Computed values

[DFT-HSE06] Bi7InV24O72 (C2): calculated band gap with spin-orbit coupling = 3.80 eV
[HSE06 (on a learned potential's structures, which DFT didn't relax again where its forces were small, with any size correction from that potential's own relaxations, and in HSE06's lattice)] trirutile Cr2TeO6: migration barrier for interstitial Cu along the easiest path, by HSE06 = 1.202 eV